Q: What does DFT (r2SCAN) give for ScV₃O₆ [R3]?
A: The average DOS within approximately ±0.2 eV of the Fermi level is 0.341 states/eV per atom, the spin polarization near the Fermi level is 100 % and the largest local spin magnetic moment μ_spin is 1.669 μB.

Q: What does BEEF-vdW give for MgHfRuAu [F-43m]?
A: The average DOS within approximately ±0.2 eV of the Fermi level is 0.594 states/eV per atom and the average band velocity magnitude at E_F is 5.128 10⁵ m/s.

Q: What does hybrid DFT (HSE06) give for LuCoC2 [Amm2] (+2.25% shear strain between [001] and [010])?
A: The average DOS within approximately ±0.2 eV of the Fermi level is 0.173 states/eV per atom, the strain energy is 2.743 meV atom⁻¹ and the stress in shear is 3.456 GPa.

Q: What does DFT (r2SCAN) give for AlTaGe [P4/nmm] (in the MgTaGe lattice)?
A: The average DOS within approximately ±0.2 eV of the Fermi level is 0.456 states/eV per atom, the direction-averaged ω_p is 4.810 eV, the intraband plasma frequency ω_p (E ∥ ab) is 5.374 eV, the ω_p ∥ c is 3.413 eV, the product of resistivity and electron mean free path, averaged over directions is 13.86 10⁻¹⁶ Ω m² and the basal-plane resistivity scaling figure of merit (ρ_0λ) is 11.43 10⁻¹⁶ Ω m².

When unstrained Fe3Sn (D0_19, P63/mmc) is measured, the ordered moment is 2.27 μB (for Fe, 77 K).
Q: What does hybrid DFT (HSE06) give for hexagonal Fe₃Sn (+2.4% (0001) biaxial strain, out-of-plane dimension fixed)?
A: The average DOS within approximately ±0.2 eV of the Fermi level is 0.309 states/eV per atom, the spin polarization near the Fermi level is -22.23 %, the largest local spin magnetic moment μ_spin is 3.121 μB, the strain energy is 10.51 meV atom⁻¹ and the mean in-plane stress σ_∥ (positive = tensile) is 4.474 GPa.

Task: estimate the LAK result for BaYAu2 [P4/mmm] (remark: doubtful).
Answer: average DOS within approximately ±0.2 eV of the Fermi level 0.809 states/eV per atom

Q: What does DFT-LDA give for Ta₃Pd [Pm-3n]?
A: The average DOS within approximately ±0.2 eV of the Fermi level is 1.041 states/eV per atom.

Q: What does DFT (PBEsol) give for DyMn₂Si₂ [I4/mmm]?
A: The average DOS within approximately ±0.2 eV of the Fermi level is 1.838 states/eV per atom, the spin polarization near the Fermi level is -73.42 % and the largest local spin magnetic moment μ_spin is 4.758 μB.